Simulation summary

compound; symmetry; theory; remark; magnetization M [Bohr magnetons per atom]; experiment
ilmenite-type NiMnO3; R-3; r2SCAN+U; -; 0.2; saturation moment per atom = 0.088 μB (298 K, room temperature, not ground state)
Y24Cu7MoO48; P1; r2SCAN+U; the magnetic order is undecided; 0.0; -
Cu3PdSm4; Pmm2; r²SCAN; 4f moments left out; 0.0; -
SmCrTeO6; P-31c; r2SCAN+U; 4f moments left out; 0.0; -
Nb10Ba9O30; P-1; r²SCAN; -; 0.0; -
Sn3Ta13; Amm2; r²SCAN; -; 0.0; -
BiCdSe2Br; Pnma; r2SCAN+rVV10; -; 0.0; -
ScAgIn; P-62m; r²SCAN; -; 0.0; -
Sn15AlO32; Fmmm; B3LYP; the magnetic order is undecided; 0.0; -
SrAl2O4 (strontium aluminate); P2_1/c; r²SCAN; -; 0.0; -
AgCuPr2; P4/mmm; r²SCAN; 4f moments left out; 0.0; -
BaRb2Cl6; P-1; r2SCAN+rVV10; -; 0.0; -
BiSr2RbO5; Pnma; r²SCAN; -; 0.0; -
Ni2YSi; Pnma; r²SCAN; -; 0.0; -
Ni7BeC32O32; R3; r2SCAN+rVV10; -; 0.0; -
Zn5TeSe4; I-4m2; r²SCAN; -; 0.0; -
InIrZr; P-62m; r2SCAN+rVV10; the magnetic order is undecided; 0.0; -
TeS2 (tellurium disulfide); R-3m; optB86b-vdW; -; 0.0; -
Sc4Sr3O9; R3; r2SCAN+rVV10; -; 0.0; -
SnZrSrBaO6; F-43m; HSE; -; 0.0; -
Sc5S7; C2/m; r²SCAN; -; 0.0; -
Pd72LiSi23; P1; r²SCAN; -; 0.0; -
Tl3VO4 (thallium(I) orthovanadate); Imm2; r2SCAN+rVV10; -; 0.0; -
Mo15TaY16O48; P-1; HSE; the magnetic order is undecided; 0.0; -
β-YAl3; R-3m; GGA-PBEsol; -; 0.0; -
Ag3CsS2; C2/m; r²SCAN; -; 0.0; -
In2RhLi; Fm-3m; GGA-PBEsol; -; 0.0; -
Fe8VZr3; R3m; r²SCAN; -; 1.1; -
AlAuO2; R-3m; r²SCAN; -; 0.0; -
Tb2MgIr2; C2/c; r²SCAN; 4f moments left out; 0.0; -
Zr2SiSb3; P-4m2; r²SCAN; -; 0.0; -
Rh6CaSiAs3; P-6m2; r²SCAN; -; 0.0; -